Computed values

Q: What does HSE06 give for Al4Ga2MgSiN8 (Pm)?
A: The theoretical SOC-corrected band gap is 4.39 eV.

Q: What does r2SCANh give for WNb5Li5O18 (P3)?
A: The theoretical SOC-corrected band gap is 4.10 eV, the density is 5.15 g/cc and the E_compound − E_competing phases is 15 meV per atom.

Q: What does HSE06 give for Nb4Ti4Ba4KRb3O24 (Cm)?
A: The theoretical SOC-corrected band gap is 3.82 eV.

Task: estimate the HSEsol result for Au3GdO6 (C2/c).
Answer: theoretical SOC-corrected band gap 2.99 eV, density 10.48 g/cc and E_compound − E_competing phases -4 meV per atom

Task: estimate the derived from HSE06 and from r2SCAN's bands fitted to HSE06's (with spin-orbit coupling) result for K3Sb7O9S3 (P63).
Answer: theoretical SOC-corrected band gap 2.49 eV
When it is measured, the optical gap is 2.29 eV (cetineite, single crystal, 298 K, optical absorption threshold).

Q: What does HSE06 give for La4MgAl2SiO12 (R-3)?
A: The theoretical SOC-corrected band gap is 5.39 eV.

Q: What does HSE06 give for Hf7PtBa4Ra4O24 (P-43m)?
A: The theoretical SOC-corrected band gap is 3.50 eV.

Q: What does HSE06 give for W4AlLiSi7N16 (R3m)?
A: The theoretical SOC-corrected band gap is 2.42 eV.

Task: estimate the HSE06 result for Pa2CuAgN4 (P-6m2).
Answer: theoretical SOC-corrected band gap 2.53 eV and E_compound − E_competing phases 113 meV per atom

Q: What does PBE0 give for BaSr7Ga4Nb4O24 (P-4)?
A: The theoretical SOC-corrected band gap is 5.72 eV, the density is 6.02 g/cc and the E_compound − E_competing phases is 5 meV per atom.

Task: estimate the derived from HSE06 and from r2SCAN's bands fitted to HSE06's (with spin-orbit coupling) result for α′-digallium trisulfide (Cc) (temperature: 300, bands: hse06, carriers: electrons, doping: 19).
Answer: theoretical SOC-corrected band gap 2.95 eV
In the lab, Ga2S3 (Cc) shows a band gap of 3.2 eV.

Q: What does HSE06 give for SnGe7B24 (Cm)?
A: The theoretical SOC-corrected band gap is 1.61 eV.

Task: estimate the r2SCANh result for Ga26CdP26S (R3m).
Answer: theoretical SOC-corrected band gap 2.12 eV, density 4.18 g/cc and E_compound − E_competing phases 18 meV per atom

Q: What does derived from HSE06 and from r2SCAN's bands fitted to HSE06's (with spin-orbit coupling) give for LiNbO3-type zinc metagermanate (temperature: 300, bands: hse06, carriers: electrons, doping: 19)?
A: The theoretical SOC-corrected band gap is 3.71 eV.

Task: estimate the HSE06 result for MgBeMn2Ga3AlMo3O16 (P3m1).
Answer: theoretical SOC-corrected band gap 2.34 eV, density 5.43 g/cc and E_compound − E_competing phases 35 meV per atom

Task: estimate the HSEsol result for Cd5MgSi6P12 (Pc).
Answer: theoretical SOC-corrected band gap 2.29 eV, density 3.75 g/cc and E_compound − E_competing phases 2 meV per atom

Task: estimate the HSE06 result for GeSi7O16 (P3_121).
Answer: theoretical SOC-corrected band gap 7.30 eV

Task: estimate the r2SCAN's bands with HSE06's correction to the gap (with spin-orbit coupling) result for HgTe6 (C2) (temperature: 300, carriers: electrons, doping: 19).
Answer: theoretical SOC-corrected band gap 1.01 eV

Task: estimate the HSE06 result for MoTa2TiSr2O12 (P3).
Answer: theoretical SOC-corrected band gap 4.63 eV, density 5.70 g/cc and E_compound − E_competing phases 56 meV per atom

Q: What does HSE06 give for MnGe7O16 (Immm)?
A: The theoretical SOC-corrected band gap is 3.31 eV, the density is 6.12 g/cc and the E_compound − E_competing phases is 1 meV per atom.

Task: estimate the r2SCAN's bands with HSE06's correction to the gap (with spin-orbit coupling) result for Ga2SbP (I-42d) (temperature: 600, carriers: electrons, doping: 19).
Answer: theoretical SOC-corrected band gap 1.52 eV

Q: What does r2SCANh give for SrZnC2N4 (Ccce)?
A: The theoretical SOC-corrected band gap is 4.80 eV and the E_compound − E_competing phases is 43 meV per atom.

Q: What does HSE06 give for Nb2TaB3O12 (I4_1/amd)?
A: The theoretical SOC-corrected band gap is 4.52 eV, the density is 6.21 g/cc and the E_compound − E_competing phases is 0 meV per atom.

Task: estimate the HSE06 result for Ti5HfO12 (Cmmm).
Answer: theoretical SOC-corrected band gap 3.53 eV, density 5.27 g/cc and E_compound − E_competing phases 45 meV per atom

Task: estimate the r2SCAN's bands with HSE06's correction to the gap (with spin-orbit coupling) result for B-divanadium pentoxide (temperature: 900, carriers: electrons, doping: 19).
Answer: theoretical SOC-corrected band gap 2.64 eV
In the lab, V2O5 (Pmmn) shows a band gap of 2.1 eV.

Task: estimate the HSE06 result for CoZn7Te8 (Pmm2).
Answer: theoretical SOC-corrected band gap 1.94 eV

Q: What does r2SCAN's bands with HSE06's correction to the gap (with spin-orbit coupling) give for Y2GeI2 (R-3m) (temperature: 900, carriers: electrons, doping: 19)?
A: The theoretical SOC-corrected band gap is 0.48 eV.

Q: What does r2SCANh give for Mo6TiZn4N12 (P312)?
A: The theoretical SOC-corrected band gap is 0.75 eV, the density is 7.60 g/cc and the E_compound − E_competing phases is 20 meV per atom.